Computed values

Within PET-OMat-S (machine-learned potential), NbW2Mo4 (space group I4mm) is found to have a min. optical phonon freq. at Γ (imag. as negative) of 81.39 cm⁻¹.
La4SnSe3 (space group I4/mmm) (-1.5% uniaxial strain along [110]) was studied in r²SCAN, where its electronic density of states near the Fermi level (within about 0.2 eV) equals 0.425 states/eV per atom, its elastic strain energy equals 1.597 meV/atom and its uniaxial stress (tension positive) equals -1.113 GPa.
SrMgZnF6 (space group P312) (+1% biaxial strain in the (0001) plane) was studied in DSH, where its calculated minimum vertical band gap equals 11.90 eV.
C8H10FNO (space group P-1) was studied in GW (G0W0@r²SCAN), where its calculated Eg equals 5.67 eV.